At the optPBE-vdW level, Ge2 Sn3 [No. 160] shows a theoretical energy band gap of 0.00 eV.

At the DFT-PBEsol level, La1 Ni1 Sb2 [No. 129] (+0.5% equibiaxial strain in (110)) shows a theoretical energy band gap of 0.00 eV.

At the DFT (r2SCAN) level, BaInP [P3m1] (on the lattice of SrInP) shows a theoretical energy band gap of 0.29 eV.

At the DD-r²SCANH level, Al4 As1 P3 [No. 121] (ε_[001] = +1.2%, uniaxial) shows a theoretical energy band gap of 2.24 eV.

At the AM05 level, V4Mo [R-3m] (at 4 GPa) shows a theoretical energy band gap of 0.00 eV.

According to hybrid DFT (HSE06), AlTaO4 (aluminum tantalate) [No. 65] (constrained to the GaTaO4 lattice) has a theoretical energy band gap of 3.49 eV.

At the RS-DDH level, Au2 Ba4 O1 S7 Sr1 [No. 8] (+3% equibiaxial strain in (100)) shows a theoretical energy band gap of 1.44 eV.

According to PBEsol+DMFT, Ni8 Sn1 [No. 139] (+3% equibiaxial strain in (001)) has a theoretical energy band gap of 0.00 eV.

According to hybrid DFT (HSE06), BaCa4O5 [C2/m] has a theoretical energy band gap of 4.62 eV.

In the lab, unstrained VO2 (monoclinic M1, P21/c) shows an optical gap of 0.6 eV. At the SCAN+rVV10 level, VO2 [Fm-3m] (on the lattice of CrO2) shows a theoretical energy band gap of 0.00 eV.

According to hybrid DFT (HSE06), Ge5 N8 Sn1 [No. 6] has a theoretical energy band gap of 3.11 eV.

According to r²SCAN+SOC, Cd3 Pt2 Sr1 [No. 191] has a theoretical energy band gap of 0.00 eV.

At the evGW0@r²SCAN level, C2 Cu1 Na1 [No. 123] (ε_[100] = -0.5%, uniaxial) shows a theoretical energy band gap of 2.21 eV.

According to WC, Mg4 O5 Zn1 [No. 87] (+1.5% equibiaxial strain in (100)) has a theoretical energy band gap of 3.17 eV.

At the DFT-PBEsol level, In1 Lu1 O8 W2 [No. 164] shows a theoretical energy band gap of 3.58 eV.

According to rev-vdW-DF2, Cu1 La1 Sb1 [No. 187] (constrained to the LaPtSb lattice) has a theoretical energy band gap of 0.00 eV.